We ran r²SCAN on CeZnTl (#194) and found that its states at Fermi level with spin-orbit coupling is 0.35 per eV per atom.

We ran r2SCAN+U+rVV10 on Cu$_2$HgI$_5$ (#1) and found that its states at Fermi level with spin-orbit coupling is 0.48 per eV per atom.

We ran r²SCAN on ZrRu$_2$IrB (#123) and found that its states at Fermi level with spin-orbit coupling is 0.27 per eV per atom and its cohesive energy with spin-orbit coupling is 6.70 eV/atom.

When HfTiAuIn (#99) is calculated with r²SCAN, the states at Fermi level with spin-orbit coupling is 0.71 per eV per atom.

When AmZnPO (#166) is calculated with r²SCAN, the states at Fermi level with spin-orbit coupling is 0.54 per eV per atom.

When LaAuGe (#187) is calculated with r²SCAN, the states at Fermi level with spin-orbit coupling is 0.61 per eV per atom.

When TaNb2Ge (I-4) is calculated with r²SCAN, the states at Fermi level with spin-orbit coupling is 0.65 per eV per atom.

We ran r²SCAN on Y$_2$Au$_3$Ga$_4$Al (#115) and found that its states at Fermi level with spin-orbit coupling is 0.34 per eV per atom.

When Sc4SnAsSe2 (P2/m) is calculated with r²SCAN, the states at Fermi level with spin-orbit coupling is 0.30 per eV per atom.

We ran r²SCAN on RhIrZnAl (#216) and found that its states at Fermi level with spin-orbit coupling is 0.24 per eV per atom and its cohesive energy with spin-orbit coupling is 4.93 eV/atom.

We ran r²SCAN on Rb$_2$TaPd$_3$S$_6$ (#69) and found that its states at Fermi level with spin-orbit coupling is 0.44 per eV per atom.

We ran r²SCAN on ordered Sr$_{0.75}$Ca$_{0.25}$Au (#229) and found that its states at Fermi level with spin-orbit coupling is 0.67 per eV per atom.

We ran r2SCAN+rVV10 on La$_4$GeSbTe$_2$ (#10) and found that its states at Fermi level with spin-orbit coupling is 0.29 per eV per atom.

We ran r2SCAN+rVV10 on Ti$_2$NbTe$_6$ (#12) and found that its states at Fermi level with spin-orbit coupling is 0.44 per eV per atom.

We ran r²SCAN on La$_4$AgAuN (#63) and found that its states at Fermi level with spin-orbit coupling is 0.92 per eV per atom.

We ran r²SCAN on SrEuCd2Sn2 (P3m1) and found that its states at Fermi level with spin-orbit coupling is 0.14 per eV per atom.